| formula | case | method | mean density of states in a window of roughly ±0.2 eV centred on E_F [states/eV per atom] | electron spin polarization in an energy window around E_F [%] | maximum atom-resolved spin moment [Bohr magnetons] |
|---|---|---|---|---|---|
| tetragonal iron monotelluride | isolated sheet, 2 monolayers | PBE+D3(BJ) | 0.599 | 13.25 | 2.058 |